| Formula | Space group | Case | Method | Remark | Maximum zone-center phonon frequency (no LO-TO splitting) [cm^-1] |
|---|---|---|---|---|---|
| HfNb2Au9 | No. 164 | on the lattice of Nb2VAu9 | PBEsol | doubtful: a missing or small moment may come from starting with too little spin, or none; without LO-TO splitting | 159 |